DFT results

tetragonal InGa$_4$As$_5$ in I$\bar{4}$m2, No. 119, neutral missing As atom (site 2 of 3), supercell size: 30 atoms; r2SCAN meta-GGA; mean radial shift ⟨Δr⟩ of the defect's first neighbours (negative if inward) -0.167 Å; largest displacement magnitude among host-lattice atoms 0.951 Å
monoclinic dicesium carbonate (Cs$_2$CO$_3$) in P2$_1$/c, No. 14, neutral missing Cs atom (12-fold site), supercell size: 24 atoms; DFT (PBEsol); mean radial shift ⟨Δr⟩ of the defect's first neighbours (negative if inward) 0.165 Å; largest displacement magnitude among host-lattice atoms 1.131 Å
Mo3Rh5 in Amm2, neutral Rh-on-Mo antisite (site 3 of 3), 32-atom cell; r2SCAN meta-GGA; mean radial shift ⟨Δr⟩ of the defect's first neighbours (negative if inward) -0.006 Å; largest displacement magnitude among host-lattice atoms 0.052 Å
monoclinic NbPt$_5$Cu$_2$ in C2/m, No. 12, neutral Nb on the Pt site (next to 4 Nb and 8 Pt), supercell size: 32 atoms; r2SCAN meta-GGA; mean radial shift ⟨Δr⟩ of the defect's first neighbours (negative if inward) 0.004 Å; largest displacement magnitude among host-lattice atoms 0.050 Å
tetragonal CaPt$_2$B$_2$C in I4/mmm, No. 139, neutral missing C atom, supercell size: 30 atoms; r2SCAN meta-GGA; mean radial shift ⟨Δr⟩ of the defect's first neighbours (negative if inward) 0.262 Å; largest displacement magnitude among host-lattice atoms 0.262 Å
tetragonal RbKMg$_2$H$_6$ in P4/mmm, No. 123, neutral missing H atom (site 2 of 3), supercell size: 40 atoms; r2SCAN meta-GGA; mean radial shift ⟨Δr⟩ of the defect's first neighbours (negative if inward) 0.020 Å; largest displacement magnitude among host-lattice atoms 0.030 Å
orthorhombic Ti$_3$AlB$_4$ in Pmmm, No. 47, neutral missing Ti atom (12-fold site), supercell size: 32 atoms; r2SCAN meta-GGA; mean radial shift ⟨Δr⟩ of the defect's first neighbours (negative if inward) -0.013 Å; largest displacement magnitude among host-lattice atoms 0.052 Å
monoclinic PdHF$_6$ in C2/m, No. 12, neutral missing Pd atom, supercell size: 32 atoms; r2SCAN+D3(BJ); mean radial shift ⟨Δr⟩ of the defect's first neighbours (negative if inward) -0.150 Å; largest displacement magnitude among host-lattice atoms 0.640 Å
tetragonal WCr$_3$ in P4/mmm, No. 123, neutral missing Cr atom (next to 8 Cr), supercell size: 32 atoms; r2SCAN meta-GGA (remark: doubtful); mean radial shift ⟨Δr⟩ of the defect's first neighbours (negative if inward) -0.008 Å; largest displacement magnitude among host-lattice atoms 0.021 Å
tetragonal Ta$_2$NbIr in P4$_2$/mmc, No. 131, neutral missing Nb atom, supercell size: 32 atoms; r2SCAN meta-GGA; mean radial shift ⟨Δr⟩ of the defect's first neighbours (negative if inward) -0.030 Å; largest displacement magnitude among host-lattice atoms 0.158 Å
orthorhombic Mn$_5$B$_2$Ge in Fmmm, No. 69, neutral B on the Ge site, supercell size: 32 atoms; DFT (PBEsol); mean radial shift ⟨Δr⟩ of the defect's first neighbours (negative if inward) -0.115 Å; largest displacement magnitude among host-lattice atoms 0.153 Å
monoclinic Mg$_4$CdZnO$_6$ in C2/m, No. 12, neutral missing Mg atom (site 1 of 2), supercell size: 24 atoms; r2SCAN meta-GGA; mean radial shift ⟨Δr⟩ of the defect's first neighbours (negative if inward) 0.136 Å; largest displacement magnitude among host-lattice atoms 0.174 Å
hexagonal aluminum(III) oxide (Al$_2$O$_3$) in P6$_3$/mmc, No. 194, neutral missing Al atom (6-fold site), supercell size: 40 atoms; r2SCAN meta-GGA; mean radial shift ⟨Δr⟩ of the defect's first neighbours (negative if inward) 0.226 Å; largest displacement magnitude among host-lattice atoms 0.239 Å
rhombohedral SrLaAsS in R3m, No. 160, neutral La on the Sr site, supercell size: 28 atoms; r2SCAN meta-GGA; mean radial shift ⟨Δr⟩ of the defect's first neighbours (negative if inward) -0.070 Å; largest displacement magnitude among host-lattice atoms 0.079 Å
monoclinic In$_4$Ga$_2$As$_3$Sb$_3$ in Pm, No. 6, neutral missing As atom (site 3 of 3), supercell size: 24 atoms; r2SCAN meta-GGA; mean radial shift ⟨Δr⟩ of the defect's first neighbours (negative if inward) -0.116 Å; largest displacement magnitude among host-lattice atoms 0.693 Å
tetragonal Hf$_2$MoGa$_5$ in I4/mmm, No. 139, neutral missing Mo atom, supercell size: 32 atoms; r2SCAN meta-GGA; mean radial shift ⟨Δr⟩ of the defect's first neighbours (negative if inward) 0.024 Å; largest displacement magnitude among host-lattice atoms 0.066 Å
monoclinic MgCd$_2$Zn$_5$O$_8$ in Pm, No. 6, neutral missing Zn atom (site 2 of 5), supercell size: 32 atoms; r2SCAN meta-GGA; mean radial shift ⟨Δr⟩ of the defect's first neighbours (negative if inward) 0.202 Å; largest displacement magnitude among host-lattice atoms 0.242 Å
K3WO3F3 in R3, neutral K vacancy (site 2 of 3), 30-atom cell; r2SCAN meta-GGA; mean radial shift ⟨Δr⟩ of the defect's first neighbours (negative if inward) 0.104 Å; largest displacement magnitude among host-lattice atoms 0.286 Å
W2MoAl3N6 in P3m1, neutral W-on-Mo antisite, 48-atom cell; r2SCAN meta-GGA; mean radial shift ⟨Δr⟩ of the defect's first neighbours (negative if inward) -0.020 Å
orthorhombic CaMg$_2$Rh in Cmcm, No. 63, neutral missing Mg atom, supercell size: 32 atoms; r2SCAN meta-GGA; mean radial shift ⟨Δr⟩ of the defect's first neighbours (negative if inward) -0.023 Å; largest displacement magnitude among host-lattice atoms 0.159 Å
tetragonal BaIn$_2$Sb in P4mm, No. 99, neutral missing In atom, supercell size: 32 atoms; r2SCAN meta-GGA; mean radial shift ⟨Δr⟩ of the defect's first neighbours (negative if inward) -0.050 Å; largest displacement magnitude among host-lattice atoms 0.089 Å
triclinic Hg$_2$Zn$_4$S$_3$Se$_3$ in P1, No. 1, neutral missing Zn atom (site 1 of 4), supercell size: 24 atoms; r2SCAN meta-GGA; mean radial shift ⟨Δr⟩ of the defect's first neighbours (negative if inward) -0.041 Å; largest displacement magnitude among host-lattice atoms 0.162 Å
monoclinic Y$_2$RhSi$_2$ in C2/m, No. 12, neutral Y on the Rh site, supercell size: 30 atoms; r2SCAN meta-GGA; mean radial shift ⟨Δr⟩ of the defect's first neighbours (negative if inward) 0.219 Å; largest displacement magnitude among host-lattice atoms 0.306 Å
monoclinic Co$_5$NiAgCu in P2, No. 3, neutral missing Ni atom, supercell size: 32 atoms; r2SCAN meta-GGA; mean radial shift ⟨Δr⟩ of the defect's first neighbours (negative if inward) -0.009 Å; largest displacement magnitude among host-lattice atoms 0.180 Å